Simulation summary

compound, symmetry, theory, result
Zn3Au4Mg2, C2/m, DFT-r2SCAN, average volume per atom 16.3 Å³ per atom
CoMnTiHf, P4mm, DFT-r2SCAN, average volume per atom 14.3 Å³ per atom
Pt7Ca2Si12, P-3, DFT-r2SCAN, average imaginary part of the interband relative permittivity (800–2500 nm) 33
RbCr3Te5, C2/m, r2SCAN+rVV10, EFG tensor eigenvalue V_zz for Rb -3.65 ×10²¹ V/m²; electric field gradient asymmetry η at the rubidium nucleus 0.72; magnitude of C_Q(Rb) 11.8 MHz; highest nuclear quadrupole resonance frequency of rubidium 6.37 MHz
MnAl2Te4, I-4, r2SCAN+rVV10 shifted to the HSE06 gap, "computed blueshift of the absorption onset from the bandgap 0.20 eV; threshold energy for direct absorption of 10 per micrometer 3.13 eV; linear absorption coefficient (direct transitions, 589 nm) 0.00 per μm; limiting efficiency of a 0.5-micrometre-thick solar cell based on the direct absorption spectrum 7.6 %"
FeSe3O9, Cc, r2SCAN+U, mean local plus induced spin moment per Fe atom 4 Bohr magnetons
SnCuHf4C2, P-6m2, DFT-r2SCAN, free-carrier plasma energy without interband screening 3.72 eV; minimum unscreened plasma energy over polarizations 2.51 eV; lowest volume plasmon energy E_p 17.30 eV; total solar absorptance of an opaque surface 45 %; visible light transmittance of a 10 nm film 29 %; spectral width of the hyperbolic regime 0.00 eV
FrAlN4H8, P4/n, DFT-HSE06, computed minimum direct band gap 4.69 eV; computed fundamental gap including spin–orbit effects 4.61 eV; computed spin-orbit-corrected direct band-gap energy 4.70 eV
CoNiMg6O8, P4/mmm, r2SCAN+U, average Bader volume per Mg atom 4.5 Å^3; average Bader volume per Ni atom 8.6 Å^3; average Bader volume per Co atom 8.7 Å^3; average Bader volume per O atom 13.1 Å^3
Ti7Br16, P2_1/c, r2SCAN+U+rVV10 shifted to the HSE06 gap, refractive index in the long-wavelength limit 2.21; high-frequency dielectric constant 4.87; n at 589 nm 1.88; Δn (long-wavelength limit) 0.242; Δn(589 nm) 0.359; threshold energy for direct absorption of 1 per micrometer 1.21 eV
Cd3LiRb4F12, Im-3m, DFT-HSE06, computed band gap in one spin channel 6.37 eV
PtAg3, Pm-3m, DFT-r2SCAN, density of states at the Fermi level 0.30 per eV per atom
TcAg3I2F6, P-1, DFT-HSE06, computed VBM–CBM gap 0.00 eV
Sn2Al2Y3, Immm, DFT-r2SCAN, average volume per atom 25.4 Å³ per atom
MoPbNaF6, P-31c, r2SCAN+U, μ_Mo 1.76 Bohr magnetons
manganese(III) metaphosphate, Cc, r2SCAN+U, hole mass m_h at 18 degrees from [10−1] 8.3 m_e; hole mass m_h at 9 degrees from [101] 28 m_e